Simulation summary

α-cristobalite SiO2(101) with 4.9 single silanols per nm², etch step (*CH2)(*O)2SiF + HF(g) + H2O(g) → (*CH2)(*O)SiF2 + *OH + H2O(g) (HF breaking the Si-O back bond, with H2O as the proton's relay; CH2 in place of one of the site's O neighbours), 1.63 nm² cell by HSE06-D3(BJ)//r2SCAN+rVV10 with a ωB97M-V cluster correction (remark: r2SCAN+rVV10 missed its lab check on barriers; a better way to the gas may need less) => overall Ea (max. rise from any state to a later one, incl. desorption) 1.46 eV
amorphous indium gallium zinc oxide with an atomic ratio of In:Ga:Zn = 1:4:1, O atom (neighbours Ga at 1.87 Å (which has 4 O), Ga at 1.92 Å (4 O), Ga at 2.12 Å (5 O); 3.95 Å from the defect) at an O vacancy (charge +2; the missing O was bonded to 1 In and 2 Ga; nearest metals Ga at 2.4 Å, In at 2.5 Å, Ga at 2.9 Å, Ga at 2.9 Å and Ga at 3.3 Å) by LAK ΔSCF on r2SCAN geometries (remark: not checked against measurements; a learned potential made the glass; without the cell's charged background, about 0.2 eV higher per unit of positive charge) => O 1s core-level shift (CLS) from the mean O binding energy in the pristine film 0.22 eV